α-Al2O3 [R-3c, no. 167], hydrogen in an interstitial position neighboring a fluorine-on-oxygen substitution, charge -1, spin 1/2, about C1 symmetry, nucleus: H with 1 Al at 1.58 Å, part of the defect, 2.17 Å from the atom with the most spin; DD-PBE0 on HSE06 geometries (remark: this charge is never the stable one); isotropic ¹H hyperfine coupling a 46.4 MHz; axial ¹H hyperfine coupling b (A∥ = a + 2b) 14.6 MHz; net spin on the atom (in its Voronoi cell) 0.144 electrons
Mg-doped wurtzite ZnO with Mg on 16.7% of cation sites, (0001) film at -2% biaxial strain, one quasi-random Zn40Mg8O48 cell; r²SCAN+rVV10; volume per cation site 22.96 Å³; c/a ratio 1.669; mean internal parameter u 0.3707; mean in-plane stress (positive if tensile) -4.5 GPa
reaction Mo(N(CH3)2)2(NH3)* → Mo(N(CH3)2)(NH3)* + N(CH3)2* on Mo/N-terminated β-Mo2N(001); harmonic transition-state theory on RPBE//rev-vdW-DF2; log10 of the forward rate constant in s⁻¹ (200 °C) 1.6; log10 of the forward rate constant in s⁻¹ (300 °C) 3.7; log10 of the forward rate constant in s⁻¹ (400 °C) 5.1; log10 of the backward rate constant in s⁻¹ (300 °C, per site at unit coverages) 8.7
disordered RuO2 layer on Ru(0001), with 3.8 OH per nm² (a model of ruthenium's native oxide), reaction OH* + Hacac → acac* + H2O (Hacac = acetylacetone (enol)), 1.57 nm² cell, gas at 10 Pa; transition-state theory on optB88-vdW//r²SCAN+rVV10 (remark: r2SCAN+rVV10 missed its lab check on sticking probabilities; an unconfirmed saddle; its electronic state is in doubt; one patch of a glass that a learned potential made; with estimated vibrations); log10 of the net rate per site in s⁻¹, ignoring competing reactions (150 °C) 3.3; log10 of the net rate per site in s⁻¹, ignoring competing reactions (250 °C) 2.4; log10 of the net rate per site in s⁻¹, ignoring competing reactions (350 °C) 1.8; log10 of the net rate per site in s⁻¹, ignoring competing reactions (450 °C) 1.3
Be-doped wurtzite ZnO with Be on 25% of cation sites, (0001) film at -2% biaxial strain, one quasi-random Zn36Be12O48 cell, single domain; GGA-PBEsol (remark: the same calculation in r2SCAN+rVV10 missed its lab check; linear only in small strains); piezoelectric constant d33,f of a clamped film (along its normal) 2.43 pm/V
m-ZrO2, germanium-on-zirconium substitution, net spin 1 μB at charge +1 and 0 μB at charge 0; DD-r²SCAN (remark: the host also self-traps holes; such values missed their lab check); vertical photoionization energy (hole release from charge +1) 2.33 eV
amorphous Si3N4 with 4.3 NH2 and 4.3 NH per nm², reaction NH2* + butanal → N=C4H8* + H2O, 1.16 nm² cell; HSE06-D3(BJ)//r²SCAN+rVV10 (remark: not checked against measurements; its edge-sharing tetrahedra may be unusually reactive; one patch of a glass that a learned potential made; the slab has a lower form); reaction energy (from the separated reactants to the adsorbed products) -0.55 eV; reaction energy (from the separated reactants to the separated products) 0.04 eV; desorption energy of the gaseous product 0.59 eV
amorphous SiO2 surface bearing 4.1 OH groups per nm², reaction Mo(CO)6 → Mo(CO)5* + CO at a full inhibitor layer of bis(dimethylamino)dimethylsilane (bound by SiMe2(NMe2)2 + H* → SiC4H12N* + C2H7N; 2.1 per nm²), less one molecule per cell,, 1.45 nm² cell, gas at 10 Pa; transition-state theory on HSE06-D3(BJ)//r²SCAN+rVV10 (remark: not checked against measurements; one patch of a glass that a learned potential made; the reference layer relaxed to a lower form; the slab has a lower form; with estimated vibrations); Arrhenius activation energy of the reaction from the adsorbed state (250 °C) 1.44 eV; log10 of the rate constant of the reaction from the adsorbed state in s⁻¹ (250 °C) -1.1; log10 of the reverse rate constant in s⁻¹ (250 °C) 10.7; Arrhenius activation energy of desorption of the gaseous product (250 °C) 0.11 eV; log10 of the rate constant of desorption of the gaseous product in s⁻¹ (250 °C) 12.4; log10 of the reaction probability per collision (250 °C) -12.0
polar orthorhombic HfO2 (space group Pca2_1) with 12.5% of the cations replaced by Y and 6.25% of the anions replaced by F, stress-free, one quasi-random Hf28Y4O60F4 cell, single domain, axis 1 the long one and 3 along the polarization as counted from fluorite; r²SCAN (remark: not checked against measurements); elastic constant C44 87 GPa; elastic constant C55 85 GPa; elastic constant C66 120 GPa
monoclinic (P21/c) ZrO2 with N on 3.12% of the anion sites and compensating vacancies on 1.56% of the O sites, clamped to the polar phase's (111) plane at +2% biaxial strain, in its own lowest orientation, Zr32O61N2 cell; r²SCAN (remark: not checked against measurements); mean static permittivity (at fixed strain) 21.6; static permittivity normal to the film (at fixed strain, with its long axis at about 55° to the film's normal, its twofold axis at about 55° to the film's normal and the normal within its obtuse angle) 22.0; mean optical permittivity 5.08; lowest principal static permittivity (at fixed strain) 18.4; middle principal static permittivity (at fixed strain) 22.7; highest principal static permittivity (at fixed strain) 23.7
isolated Pt(ads) at step B (triangular microfacet) of Cu(111); r²SCAN+rVV10 (remark: this method missed its lab check on metal adatoms; one such structure, met by chance); adsorption energy from the free atom, once it has entered or rearranged the surface -6.368 eV
the Σ3 (11-1)/(-1-15)[1-10] asymmetric tilt grain boundary in rock-salt TiC; r²SCAN + Landauer transport (remark: this method missed its lab check on pure metals' clean boundaries; may not be converged); specific resistance 30.7 fΩ m²; mean electron reflection probability (incident from the (11-1) grain) 91.1 %; mean electron reflection probability (incident from the (-1-15) grain) 90.6 %; Landauer conductance per area 0.02956 ×10¹⁵ S/m²
amorphous InGaZnO4 (cooled at 3 K/ps), Ga atom (bonded to 5 O; 3.91 Å from the defect) at an O vacancy holding one H (charge +1; as H on metal; the missing O was bonded to 1 In, 1 Ga and 2 Zn; nearest metals Ga at 1.9 Å, Zn at 2.1 Å, Zn at 2.5 Å, In at 2.6 Å and Ga at 3.5 Å); LAK on r²SCAN geometries (remark: such values missed their lab check; a learned potential made the glass); quadrupole coupling C_Q of ⁷¹Ga 18.7 MHz
single BN sheet placed on a single polar sheet of CuInP2Se6, √7×√7 on 1×1 cells, rotated by 19°, the polar layer strained to fit, the polar layer's dipole towards BN, which lies on its side with the Cu; rev-vdW-DF2 with spin-orbit coupling (remark: not checked against measurements); theoretical band gap 0.72 eV
pyridine adsorbed on Si(100)-(2×1), with one NH2 and one H on each dimer, and every NH2 on the same side of the row, coverage 0.85 per nm², intact; r²SCAN+rVV10; shortest hydrogen bond (N-H···N, from the surface's H to the acceptor) 2.01 Å
gaseous NbO2(OH), name: hydroxodioxoniobium; binary-encounter-Bethe (BEB) theory on Hartree-Fock orbitals with an ωB97M-V threshold (remark: not checked against measurements; Hartree-Fock's electronic state may differ from DFT's); peak total electron-impact ionization cross section 8.51 Å²; electron energy at the peak of the ionization cross section 94 eV